Simulation summary

compound & symmetry & case & method & remark & result \\
\hline
WFe$_{4}$ & I4/mmm, no. 139 & - & HSE06 & - & density of states N(E) averaged over approximately E$_{F}$ ± 0.2 eV 0.446 states/eV per atom; spin polarization around the Fermi energy -18.11 %; largest atomic spin magnetic moment 3.064 μB \\
YSnN$_{2}$ & R$\bar{3}$m, no. 166 & - & LDA & - & density of states N(E) averaged over approximately E$_{F}$ ± 0.2 eV 0.718 states/eV per atom; mean Fermi speed 2.877 10⁵ m/s \\
YNiCuSi2 & I-4m2 & - & BLYP & - & density of states N(E) averaged over approximately E$_{F}$ ± 0.2 eV 0.404 states/eV per atom \\
Pd$_{2}$Al & Cmc2$_{1}$, no. 36 & on the lattice of Au2Al & HSE06 & doubtful: it relaxed to a cell whose proportions differ from the given one's by over 8% & density of states N(E) averaged over approximately E$_{F}$ ± 0.2 eV 0.279 states/eV per atom \\
Ba$_{2}$AgCu$_{2}$ & R$\bar{3}$m, no. 166 & - & r²SCAN+SOC & doubtful & density of states N(E) averaged over approximately E$_{F}$ ± 0.2 eV 0.623 states/eV per atom \\
monoclinic Ti₂NbGeSi₅ & C2 & - & PBEsol & - & density of states N(E) averaged over approximately E$_{F}$ ± 0.2 eV 0.310 states/eV per atom; G$_{VRH}$ 134.0 GPa; VRH-averaged elastic modulus E 314.8 GPa; Poisson's ratio (Voigt–Reuss–Hill average) 0.174; longitudinal acoustic velocity (polycrystalline average) 8.088 km/s; aggregate shear-wave velocity V$_{S}$ 5.080 km/s \\
AuSn$_{2}$ & R$\bar{3}$m, no. 166 & - & LDA+SOC & - & density of states N(E) averaged over approximately E$_{F}$ ± 0.2 eV 0.505 states/eV per atom; mean Fermi speed 8.981 10⁵ m/s \\
MgAuCu2 & I-4m2 & - & r2SCAN & - & density of states N(E) averaged over approximately E$_{F}$ ± 0.2 eV 0.287 states/eV per atom; mean Fermi speed 11.34 10⁵ m/s; Drude ħω_p (rms average over x, y and z) 8.369 eV; ω$_{p}$ (basal plane) 8.211 eV; c-axis Drude plasma frequency 8.676 eV; (ρλ)_avg over directions 8.219 10⁻¹⁶ Ω m² \\
ScZrGe$_{4}$ & F$\bar{4}$3m, no. 216 & - & LDA & - & density of states N(E) averaged over approximately E$_{F}$ ± 0.2 eV 0.836 states/eV per atom \\
CuGeSbTe & R3m & - & PBEsol & - & density of states N(E) averaged over approximately E$_{F}$ ± 0.2 eV 0.205 states/eV per atom; mean Fermi speed 5.254 10⁵ m/s \\
ZrSe & P4/nmm & - & PBEsol & - & density of states N(E) averaged over approximately E$_{F}$ ± 0.2 eV 0.661 states/eV per atom; mean Fermi speed 3.360 10⁵ m/s \\
Rh$_{2}$CuGa & Fm$\bar{3}$m, no. 225 & - & HSEsol & - & density of states N(E) averaged over approximately E$_{F}$ ± 0.2 eV 0.467 states/eV per atom; mean Fermi speed 7.275 10⁵ m/s \\